Crystal  Space group  Theory  Result
Tc5Ca4O20  I41/a  r²SCAN  compression modulus 49 GPa
La2Pt6Si  R-3m  LDA  magnetization M 0.00 Bohr magnetons per atom